At the harmonic transition-state theory on optB88-vdW//rev-vdW-DF2 level, the reaction Co(EtCp)2* → Co(EtCp)* + (EtCp)* on Si-terminated CoSi2(111) precovered with 5.4 Cl per nm² (1.49 nm² surface supercell) (remark: the same calculation in rev-vdW-DF2 missed its lab check on clean surfaces' barriers; includes a transfer of charge that depends on the cell, and is probably overstated; the saddle has no imaginary mode on a rigid slab; DFT didn't follow the whole path; the saddle is mainly another motion than the bond's breaking; may be too fast, as any rise to the separated fragments isn't counted) shows a log10 of the forward rate constant in s⁻¹ (200 °C) of -16.7, a log10 of the forward rate constant in s⁻¹ (300 °C) of -11.7 and a log10 of the forward rate constant in s⁻¹ (400 °C) of -8.2.
At the RPBE//r2SCAN+rVV10 level, the reaction 1/2 N2(g) → N(surface) on N adsorbed on clean Al(100), coverage 0.8 nm⁻² (surface unit cell of 1.27 nm²) (remark: r2SCAN+rVV10 missed its lab check; a rebuilt layer, which a real surface needn't reach) shows a mean reaction energy (from zero up to this coverage) of -0.47 eV.
According to rev-vdW-DF2, the band of the antisymmetric W-F stretch of F bonded to Ru and W (one mode per cell) at the reacting site after the step WF5* → WF4* + F* (earlier: WF6 dissociates at its bond to F) on bare Ru(0001) surface (1.0 nm² supercell) (remark: not checked against measurements; the product may have lower forms) has an infrared intensity (per cell, field normal to the surface) of 0.0 km/mol.
According to PBEsol ΔSCF on r2SCAN geometries, Si on Ga's site next to Zn on Ga's site in wurtzite GaN in P63mc (charge 0, atom: Zn with 4 N at 2.00 to 2.10 Å, part of the defect) (remark: such values missed their lab check, which had only other elements) has a core-level Zn 2p binding-energy shift (relative to Zn on Ga's site at charge -1) of 0.54 eV.
According to binary-encounter-Bethe (BEB) theory on G0W0 levels//ωB97X-D3(BJ), gaseous CoCp(N2) (name: (cyclopentadienyl)(dinitrogen)cobalt) (remark: not checked against measurements) has a total electron-impact ionization cross section at 8 eV of 0.157 Å², a total electron-impact ionization cross section at 10 eV of 0.901 Å², a total electron-impact ionization cross section at 12 eV of 1.79 Å², a total electron-impact ionization cross section at 15 eV of 3.56 Å², a total electron-impact ionization cross section at 20 eV of 7.08 Å² and a total electron-impact ionization cross section at 30 eV of 12.7 Å².
According to r²SCAN, the germanium-vacancy pair (GeAl–VN) in wurtzite AlN in P6_3mc (μ_tot(q = -1) = 1 μB, μ_tot(q = -2) = 0 μB, q = -2 in a metastable atomic configuration) (remark: one charge is never the lowest (negative U); a lower electronic state was found; such values missed their lab check) has an emission width at 0 K (hole capture at charge -2) of 0.48 eV.
At the r2SCAN molecular dynamics level, the recoil ejection of I from the surface of I-modified (100) Si (2×1 reconstruction, starting termination of one H per dimer atom, 6.8 I-for-H substitutions per nm²) (outermost I atom with 1 I-Si bond to the surface, 3.732 eV recoil along the outward surface normal, 1.18 nm² cell, 0 K, single trajectory) shows a gain in potential energy (at 23.62 fs) of 0.63 eV, a gain in potential energy (at 47.47 fs) of 1.38 eV, a gain in potential energy (at 79.26 fs) of 2.27 eV, a gain in potential energy (at 122.98 fs) of 2.82 eV and a gain in potential energy (at 174.65 fs) of 2.65 eV.
At the PBEsol level, rock salt ZnO with In on 12.5% of the cation sites and compensating vacancies on 6.25% of the cation sites (stress-free, one quasi-random Zn39In6O48 cell) (remark: not checked against measurements) shows a lattice constant a of 4.319 Å.